Simulation summary

| Compound | Symmetry | System | Method | Remark | Net spin on the atom (in its Voronoi cell) [electrons] |
|---|---|---|---|---|---|
| HfZrO<sub>4</sub> | Pc, No. 7 | Si–Al defect pair (Si<sub>Hf</sub>–Al<sub>Hf</sub>), polar orthorhombic phase, Hf and Zr in alternate (001) planes, charge 0, spin 1/2, about C1 symmetry, nucleus: Hf with 7 O at 2.05 to 2.37 Å, 3.6 Å from the atom with the most spin | DD-PBE0 on HSE06 geometries | a lower, rearranged state exists | 0.002 |